Computed values

r²SCAN run on LaRh2SnP in P4/nmm, tetragonal finished: interband ε2 (3 eV) = 11, interband ε2 (5 eV) = 9.6